{"formula": "cubic CHf", "sg": "Fm-3m", "case": "vacancy-assisted Os migration, on Hf's site, paired with a vacancy of Hf", "xc": "PBEsol on r²SCAN geometries", "remark": "the same calculation in r2SCAN missed its lab check; a lower path may be missing", "activation energy for diffusion with a frozen-in vacancy concentration [eV]": 4.17}
{"formula": "NbN", "sg": "P-6m2", "case": "In migration by the vacancy mechanism, on Nb's site, paired with a vacancy of Nb", "xc": "r2SCAN meta-GGA", "remark": "this method missed its lab check", "activation energy for diffusion with a frozen-in vacancy concentration [eV]": 2.56}